| compound | symmetry | method | result |
|---|---|---|---|
| Na2PbPaCl8 | P2/m, #10 | r2SCAN+rVV10 | V_zz at the Na nucleus 0.53 ×10²¹ V/m²; EFG asymmetry parameter η at the Na site 0.57; absolute value of eQV_zz/h at the sodium nucleus 1.33 MHz; highest pure quadrupole resonance frequency of sodium 0.702 MHz; V_zz at the Pb nucleus -36.8 ×10²¹ V/m²; EFG asymmetry parameter η at the Pb site 0.27 |
| CaGeSiO5 | C2/c | r²SCAN | V_zz at the Ca nucleus 5.69 ×10²¹ V/m²; EFG asymmetry parameter η at the Ca site 0.51; absolute value of eQV_zz/h at the calcium nucleus 5.62 MHz; highest pure quadrupole resonance frequency of calcium 1.17 MHz; V_zz at the Ge nucleus -12.4 ×10²¹ V/m²; EFG asymmetry parameter η at the Ge site 0.17 |
| TiNbMoPd | P4mm, #99 | r²SCAN | V_zz at the Pd nucleus -6.94 ×10²¹ V/m²; EFG asymmetry parameter η at the Pd site 0.00; absolute value of eQV_zz/h at the palladium nucleus 111 MHz; highest pure quadrupole resonance frequency of palladium 33.2 MHz |
| Fr2NaEuBr6 | Fm-3m | r2SCAN+rVV10 | V_zz at the Fr nucleus -0.56 ×10²¹ V/m²; EFG asymmetry parameter η at the Fr site 0.00; V_zz at the Na nucleus 0.007 ×10²¹ V/m²; EFG asymmetry parameter η at the Na site 0.00; absolute value of eQV_zz/h at the sodium nucleus 0.017 MHz; highest pure quadrupole resonance frequency of sodium 0.009 MHz |
| Ca3NiCu2Al6 | R-3m, #166 | r²SCAN | V_zz at the Ni nucleus 2.52 ×10²¹ V/m²; EFG asymmetry parameter η at the Ni site 0.00; absolute value of eQV_zz/h at the nickel nucleus 9.87 MHz; highest pure quadrupole resonance frequency of nickel 4.93 MHz; V_zz at the Cu nucleus -0.60 ×10²¹ V/m²; EFG asymmetry parameter η at the Cu site 0.00 |
| Cd2TeO5 | C2/c, #15 | r²SCAN | V_zz at the Cd nucleus 8.45 ×10²¹ V/m²; EFG asymmetry parameter η at the Cd site 0.84; V_zz at the Te nucleus 22.2 ×10²¹ V/m²; EFG asymmetry parameter η at the Te site 0.35 |
| Tl3VCl6 | P21/c, #14 | r2SCAN+U+rVV10 | V_zz at the V nucleus 7.25 ×10²¹ V/m²; EFG asymmetry parameter η at the V site 0.31; absolute value of eQV_zz/h at the vanadium nucleus 9.12 MHz; highest pure quadrupole resonance frequency of vanadium 1.93 MHz |
| CrRhIr | I4mm | r²SCAN | V_zz at the Cr nucleus -1.73 ×10²¹ V/m²; EFG asymmetry parameter η at the Cr site 0.04; absolute value of eQV_zz/h at the chromium nucleus 6.27 MHz; highest pure quadrupole resonance frequency of chromium 3.14 MHz; V_zz at the Rh nucleus -0.92 ×10²¹ V/m²; EFG asymmetry parameter η at the Rh site 0.68 |